Calculated properties

compound	space group	method	remark	energy of mixing from Ba2HfSe4 and Sr2HfSe4 in the P21/m structure [meV/atom]
BaSrHfSe4	No. 6	LDA	doubtful: it includes the strain energy of another functional's geometry	11.71
Ba3SrHf2Se8	No. 6	BEEF-vdW	doubtful: it includes the strain energy of another functional's geometry	-0.273